Task: estimate the DFT-r2SCAN result for Fr2BaZn3F12 in R-3m.
Answer: mean Bader effective charge Q$_{B}$ of Fr 0.97 e, mean Bader effective charge Q$_{B}$ of Ba 1.75 e, mean Bader effective charge Q$_{B}$ of Zn 1.68 e and mean Bader effective charge Q$_{B}$ of F -0.73 e

Q: What does DFT-r2SCAN give for tetragonal SnCu$_{2}$Pd$_{9}$ in No. 123?
A: The n(Pd 4d) per atom summed over filled states is 9.3, the Pd 4d-band center vs. E$_{F}$ (occupied states) is -2.68 eV, the n(Cu 3d) per atom summed over filled states is 9.8, the Cu 3d-band center vs. E$_{F}$ (occupied states) is -2.11 eV, the n(Sn 5s) per atom summed over filled states is 1.3 and the Sn 5s-band center vs. E$_{F}$ (occupied states) is -8.04 eV.

Task: estimate the r2SCAN with spin–orbit coupling result for rhombohedral MnCaK$_{2}$Br$_{6}$ in No. 148.
Answer: magnetocrystalline anisotropy energy per unit volume -0.012 MJ/m³ and magneto-crystalline anisotropy energy E$_{MCA}$ -0.023 meV per magnetic atom

Task: estimate the DFT-r2SCAN result for Fe5CoPt2 in I4/mmm.
Answer: interband part of Im ε(ω) at a photon energy of 0.5 eV 69, interband part of Im ε(ω) at a photon energy of 0.75 eV 44, interband part of Im ε(ω) at a photon energy of 1 eV 28, interband part of Im ε(ω) at a photon energy of 1.25 eV 24, interband part of Im ε(ω) at a photon energy of 1.5 eV 21 and interband part of Im ε(ω) at a photon energy of 2 eV 19

Q: What does DFT-HSE06 give for triclinic C$_{12}$H$_{28}$Cl$_{2}$CuN$_{4}$O$_{2}$ in No. 2?
A: The calculated E$_{g}$ is 3.13 eV.

Task: estimate the DFT-r2SCAN result for cubic FeCrNb$_{2}$ in No. 225.
Answer: Nb 4d partial density of states at the Fermi level per eV per Nb atom 0.33, Cr 3d partial density of states at the Fermi level per eV per Cr atom 0.56 and Fe 3d partial density of states at the Fermi level per eV per Fe atom 0.49

Q: What does r2SCAN+rVV10 give for monoclinic LaPS$_{4}$ in No. 14?
A: The average Bader volume of La is 21.1 Å³, the average Bader volume of P is 9.8 Å³ and the average Bader volume of S is 30.3 Å³.

Task: estimate the DFT-r2SCAN result for Ir3PdAl4 in P4/mmm.
Answer: bandwidth of hyperbolic dispersion 0.00 eV and average interband ε₂ between 800 and 2500 nm 33

Q: What does DFT-r2SCAN give for Sc12MgAl3 in P4/mmm?
A: The ρλ along the worst axis is 33.8 ×10⁻¹⁶ Ω m² and the current spin polarisation P is 9 %.

Task: estimate the r2SCAN+rVV10 result for orthorhombic ordered Hg$_{0.5}$Cd$_{0.5}$S in No. 31.
Answer: n(Hg 5d) per atom summed over filled states 10, occupied Hg 5d band center relative to the valence band maximum -6.29 eV, n(Cd 4d) per atom summed over filled states 10, occupied Cd 4d band center relative to the valence band maximum -7.89 eV, n(S 3p) per atom summed over filled states 5.1 and occupied S 3p band center relative to the valence band maximum -2.41 eV

Task: estimate the r2SCAN shifted to the HSE06 gap result for hexagonal Zn$_{4}$KSbO$_{7}$ in No. 186.
Answer: refractive index perpendicular to the c axis at 589 nm 1.96 and n (E ∥ c, λ = 589 nm) 1.97

Task: estimate the DFT-r2SCAN result for tetragonal SnAuPt$_{6}$ in No. 123.
Answer: calculated band gap including spin-orbit coupling 0.00 eV

Task: estimate the r2SCAN+U shifted to the HSE06 gap result for monoclinic YCrO$_{3}$ (yttrium orthochromite) in No. 15.
Answer: refractive index at 589 nm at 30° to the c axis 2.13, refractive index n along [010] at λ = 589 nm 2.14 and refractive index at 589 nm in a direction 50° from the a axis 2.17

Q: What does DFT-r2SCAN give for monoclinic SnCr$_{2}$Ag$_{2}$S$_{6}$ in No. 12?
A: The stiffness matrix element C$_{11}$ is 108 GPa, the stiffness matrix element C$_{12}$ is 29.5 GPa, the stiffness matrix element C$_{13}$ is 29.8 GPa, the stiffness matrix element C$_{22}$ is 104 GPa, the stiffness matrix element C$_{23}$ is 27.5 GPa and the stiffness matrix element C$_{33}$ is 154 GPa.

Task: estimate the r2SCAN+U+rVV10 result for monoclinic TiCaKBr$_{6}$ in No. 15.
Answer: energy above the ground-state hull 28 meV atom⁻¹ and crystal density 3.37 g/cm^3

Q: What does r2SCAN+U+rVV10 give for BaCu2MnBr8 in C2/m?
A: The n(Ba 5p) per atom summed over filled states is 6.0, the occupied Ba 5p band center relative to the valence band maximum is -12.08 eV, the n(Cu 3d) per atom summed over filled states is 9.5, the occupied Cu 3d band center relative to the valence band maximum is -3.44 eV, the n(Mn 3d) per atom summed over filled states is 5.2 and the occupied Mn 3d band center relative to the valence band maximum is -3.52 eV.

Task: estimate the DFT-r2SCAN result for triclinic AgGeF$_{6}$ in No. 2.
Answer: incompressibility 30 GPa

Q: What does DFT-r2SCAN give for monoclinic NiMoWP$_{3}$ in No. 12?
A: The stiffness matrix element C$_{11}$ is 390 GPa, the stiffness matrix element C$_{12}$ is 133 GPa, the stiffness matrix element C$_{13}$ is 128 GPa, the stiffness matrix element C$_{22}$ is 275 GPa, the stiffness matrix element C$_{23}$ is 157 GPa and the stiffness matrix element C$_{33}$ is 390 GPa.

Q: What does DFT-r2SCAN give for monoclinic TaSc$_{2}$Ca$_{3}$N$_{6}$ in No. 12?
A: The σ$_{abs}$/V for a small spherical nanoparticle in water at λ = 400–700 nm is 9.3 μm²/μm³ and the σ$_{abs}$/V for a small spherical nanoparticle in water at λ = 700–1350 nm is 12 μm²/μm³.

Task: estimate the DFT-r2SCAN result for cubic VMn$_{2}$Ge in No. 225.
Answer: n(Ge 4p) per atom summed over filled states 3.5 and Ge 4p-band center vs. E$_{F}$ (occupied states) -4.39 eV

Q: What does DFT-r2SCAN give for La2Pd2GeSb in P-6m2?
A: The magnitude of C$_{Q}$(Ge) is 17.6 MHz, the highest pure quadrupole resonance frequency of germanium is 2.94 MHz, the Sb-site V$_{zz}$ is -10.3 ×10²¹ V/m², the asymmetry parameter of the electric field gradient at Sb is 0.00, the magnitude of C$_{Q}$(Sb) is 135 MHz and the highest pure quadrupole resonance frequency of antimony is 40.6 MHz.

Task: estimate the DFT-r2SCAN result for Hf3NbAl2C2 in P3m1.
Answer: DOS(E$_{F}$) (with SOC) 0.30 per eV per atom and cohesive energy E$_{c}$ including the spin-orbit interaction 6.58 eV/atom

Task: estimate the r2SCAN+rVV10 result for Ge3Te2Se in P3m1.
Answer: n(Ge 4s) per atom summed over filled states 1.9, occupied Ge 4s band center relative to the valence band maximum -7.46 eV, n(Ge 4p) per atom summed over filled states 2.1, n(Te 5s) per atom summed over filled states 1.8, occupied Te 5s band center relative to the valence band maximum -11.62 eV and n(Te 5p) per atom summed over filled states 4.1

Q: What does DFT-r2SCAN give for monoclinic CuAg$_{2}$P$_{2}$O$_{7}$ in No. 15?
A: The magnetic moment is 0.00 μ_B/atom.